Simulation summary

Ti$_2$Ga [P6$_3$/mmc] | r²SCAN | Ti 3d contribution to N(E$_F$) in states per eV per Ti atom: 0.93 | Ga 4s contribution to N(E$_F$) in states per eV per Ga atom: 0.012 | Ga 4p contribution to N(E$_F$) in states per eV per Ga atom: 0.13